First-principles data

Ge–O scission by HF2⁻(aq) in the GeF3-OSiH3 cluster representing the oxide of SiGe, 3 further explicit waters, etchant at 1 mol/L, an alternative to the lowest path found, associative path
functional: PBE0-D3(BJ)/SMD//B3LYP-D4
remark: this method missed its lab check; rough, as a constrained structure stands in for a saddle
Gibbs free energy of activation ΔG‡ at 25 °C for the greatest climb from the reactants or any previously reached minimum: 42.5 kJ/mol

gaseous CH2NCCH, 10 Pa in 100 Pa of N2
functional: unimolecular rate theory on ωB97M-V//PBE0-D3(BJ)
remark: this method missed its lab check on main-group rates; faster routes may be missing
decadic logarithm of the maximum total rate coefficient for single-step unimolecular decomposition in s⁻¹ at 100 °C: -41.6
decadic logarithm of the maximum total rate coefficient for single-step unimolecular decomposition in s⁻¹ at 200 °C: -29.2
decadic logarithm of the maximum total rate coefficient for single-step unimolecular decomposition in s⁻¹ at 300 °C: -21.2
decadic logarithm of the maximum total rate coefficient for single-step unimolecular decomposition in s⁻¹ at 400 °C: -15.6

adsorbate-free Si(100) with buckled Si-Si dimers in a p(2×2) arrangement, Si atom (in C3H10NSi; bonded to N and 3 C) of reacted SiMe3(NHSiMe3) (split into C3H9Si (on Si) and C3H10NSi (on Si)), coverage 0.85 per nm²
functional: HSE06 ΔSCF on r2SCAN+rVV10 geometries
remark: its lab check passed, but had no case like this; other products may be lower
binding energy E_b of the silicon 2p3/2 level with respect to the vacuum level of the surface without adsorbates (calibrated to one measured line): 105.38 eV
ΔBE(Si 2p3/2) vs. the substrate peak: 1.09 eV

PH3 on an otherwise clean Ta(110) surface, coverage 0.81 per nm², reacted: split into P (on Ta) and 3 × H (on Ta), 3 P-H bonds opened
functional: RPBE
length of the shortest adsorbate-to-surface P-Ta bond: 2.46 Å

aqueous cleavage of the Si-Ge bond of Si(OSiH3)2(GeH3)-GeH3 (a cluster model of SiGe under its native oxide) by F⁻, 3 further explicit waters, etchant at 1 mol/L, associative path
functional: ωB97M-V/SMD//B3LYP-D4
remark: this method missed its lab check
G(reactant complex) − G(separated reactants) at 25 °C: 42.6 kJ/mol
ΔG of the first intermediate (adduct) vs. separated reactants at 25 °C: 23.4 kJ/mol
Gibbs free energy change ΔG on going from the separated reactants to the second TS (Si–Ge scission) at 25 °C: 37.5 kJ/mol
G_rel of intermediate 2 after bond scission and attachment of a new group to the center (25 °C, reference: separated reactants): 13.4 kJ/mol
G_rel of intermediate 3 (bond cleaved, new substituent on the central atom, 25 °C, zero at isolated reactants): 33.2 kJ/mol
Gibbs free energy of the product complex relative to the separated reactants at 25 °C: -73.8 kJ/mol

the aqueous cleavage of the Ge-Sn bond of Ge(OH)3-SnH3 (a cluster model of GeSn) by HF2⁻, 3 further explicit waters, etchant at 1 mol/L, associative path
functional: ωB97M-V/C-PCM//B3LYP-D4
remark: this method missed its lab check; the change with temperature is unreliable
log10(k_Eyring/s⁻¹) per bond at 80 °C with 1 mol/L etchant: -2.5

NH2 adsorbed on bare bixbyite In2O3(111), coverage 0.56 per nm², intact
functional: r2SCAN+rVV10
remark: not checked against measurements; a self-trapped state could be lower; the gap nearly closes, so it's sensitive to the cell and method; a bond of the surface opens
adsorption energy E_ads (negative = exothermic): -1.44 eV

Lu-doped rutile TiO2 with 2 Lu replacing Ti and 1 O vacancy per 16 formula units, lowest arrangement found, stress-free, space group P1, the ideal rutile cell's axes a ≤ b
functional: PBEsol on r2SCAN+rVV10 geometries
remark: this method missed its lab check; the rutile cell can't hold a distortion that may lower it
a-axis high-frequency permittivity ε_∞: 6.27
optical dielectric constant along the b axis: 6.24
cc component of the high-frequency dielectric tensor ε_∞: 7.23